Q: What does r²SCAN give for ZnHgTi2O6 (R3) (+1.2% uniaxial strain along [0001])?
A: The E_strained − E_unstrained is 0.848 meV per atom and the tension-positive uniaxial stress is 2.009 GPa.

Q: What does r²SCAN give for zinc-blende CdTe (F-43m) (-0.5% uniaxial strain along [111])?
A: The E_strained − E_unstrained is 0.183 meV per atom and the tension-positive uniaxial stress is -0.253 GPa.